- SnSi₂Ge₃ (space group No. 44): MACE-MPA-0 (machine-learned potential) formation energy 0.06 eV per atom
- BiSbS₃ (space group No. 5): DFT-PBEsol formation energy -0.27 eV per atom